Calculated properties

DFT-PBE predicts that cubic perovskite LAO (remark: doubtful) has a harmonic average of the effective mass of holes over crystal directions of 0.916 m_e.

LAK predicts that ordered Ba0.5Sr0.5ZrO3 in Pmm2, #25 (ε_biax = +1.5% in the (001) plane) (remark: doubtful) has a harmonic average of the effective mass of holes over crystal directions of 1.336 m_e.

PW91 gives ordered Mg0.5Cd0.25Zn0.25O in P4/mmm, #123 (remark: doubtful: the gap is so narrow that the bands may be inverted) a harmonic average of the effective mass of holes over crystal directions of 0.689 m_e.

mBJ predicts that YScIn2N4 in Pmm2, #25 (-0.8% uniaxial deformation along [100]) (remark: doubtful) has a harmonic average of the effective mass of holes over crystal directions of 0.694 m_e.

DFT-PBE gives a sheet of PtTe2 (+2.25% uniaxial strain along a shortest lattice vector, other dimensions held) a harmonic average of the effective mass of holes over crystal directions of 0.513 m_e, an energy relative to the unstrained structure of 4.309 meV atom⁻¹ and a uniaxial stress (tension positive) of 1.411 N/m.

RPBE predicts that Ca2AlTaO6 in I4/m, #87 (P = 8 GPa) (remark: doubtful) has a harmonic average of the effective mass of holes over crystal directions of 1.991 m_e.

DFT-PBEsol predicts that HfSn3O8 in P2/m, #10 (ε_biax = -1.2% in the (001) plane) has a harmonic average of the effective mass of holes over crystal directions of 1.590 m_e, an energy relative to the unstrained structure of 3.185 meV atom⁻¹ and an average of the two in-plane principal stresses (tension taken as positive) of -3.199 GPa.

DFT (r2SCAN) gives ordered Hg0.25Zn0.75S in P3m1, #156 ([1-100]–[11-20] shear strain: +1.12%) a harmonic average of the effective mass of holes over crystal directions of 0.614 m_e, an energy relative to the unstrained structure of 0.220 meV atom⁻¹ and a shear stress of 0.298 GPa.

r²SCAN+D3(BJ) gives a sheet of Al2SeS (remark: doubtful) a harmonic average of the effective mass of holes over crystal directions of 2.861 m_e.

DFT-PBE predicts that ordered CdSn0.5Ge0.5O3 in R3, #146 (ε_biax = +1% in the (0001) plane) has a harmonic average of the effective mass of holes over crystal directions of 2.204 m_e, an energy relative to the unstrained structure of 2.264 meV atom⁻¹ and an average of the two in-plane principal stresses (tension taken as positive) of 3.225 GPa.

PW91 predicts that SnGeSi2O8 in P1 (+2.4% biaxial strain in the (001) plane, other dimensions held) (remark: doubtful) has a harmonic average of the effective mass of holes over crystal directions of 3.275 m_e.

PBE+rVV10L predicts that ordered Ba0.5Sr0.5HfO3 in Pmm2, #25 (ε_biax = +2% in the (100) plane) (remark: doubtful) has a harmonic average of the effective mass of holes over crystal directions of 1.440 m_e.

r²SCAN+D3(BJ) predicts that Bi2As4SeTe8 in Cm, #8 (lattice parameters set to Bi2Sb4SeTe8 values) has a harmonic average of the effective mass of holes over crystal directions of 0.494 m_e.

GLLB-SC predicts that GaAl3P3As in Cm (-1% biaxial strain in the (001) plane) has a harmonic average of the effective mass of holes over crystal directions of 0.321 m_e.

DFT (LDA) gives Li2ZrF6 in P-31m (+1% biaxial strain in the (0001) plane, other dimensions held) (remark: doubtful) a harmonic average of the effective mass of holes over crystal directions of 2.132 m_e.

revPBE predicts that K2NaGaP2 in Ibam, #72 (-3% uniaxial deformation along [010]) (remark: doubtful) has a harmonic average of the effective mass of holes over crystal directions of 2.200 m_e.

PW91 gives zinc-blende gallium arsenide a harmonic average of the effective mass of holes over crystal directions of 0.067 m_e. In the lab, it shows a hole mass of 0.45 m_e (300 K).

revTPSS predicts that ordered LiTa0.5Nb0.5O3 in Fm-3m, #225 (remark: doubtful) has a harmonic average of the effective mass of holes over crystal directions of 1.655 m_e.

DFT (r2SCAN) gives La4LuSc3O12 in P-1, #2 (+2% uniaxial deformation along [001]) (remark: doubtful) a harmonic average of the effective mass of holes over crystal directions of 1.160 m_e.

DFT-PBEsol gives Ce2TiO6 in P-3m1, #164 (remark: doubtful) a harmonic average of the effective mass of holes over crystal directions of 0.994 m_e.

DFT-PBE gives InAlO3 in R3c, #161 a harmonic average of the effective mass of holes over crystal directions of 2.829 m_e.

WC gives Ag2AlGaTe4 in I-4 a harmonic average of the effective mass of holes over crystal directions of 0.163 m_e.

DFT-PBEsol predicts that Hf4SnO10 in C2/m, #12 (remark: doubtful) has a harmonic average of the effective mass of holes over crystal directions of 0.860 m_e.

DFT-PBEsol gives Pb2MgSe2Te in P-3m1, #164 (+1.6% uniaxial deformation along [0001]) (remark: doubtful: the gap is so narrow that the bands may be inverted) a harmonic average of the effective mass of holes over crystal directions of 0.227 m_e.